First-principles data

formula  symmetry  system  functional  remark  harmonic ¹⁴N → ¹⁵N isotope shift for the defect N atom [cm^-1]  harmonic wavenumber shift Δν for ¹⁸O-for-¹⁶O substitution at one oxygen atom 1.57 Å from the defect's nitrogen [cm^-1]
tetragonal HfSiO4  I41/amd, tetragonal  Vac_O–N_O, charge +3, C1 symmetry, local vibrational mode: the highest of 2, an asymmetric O-N-Si stretch, in a phonon gap  r2SCAN  its lab check passed, but had no case like this  -6.2  -28.5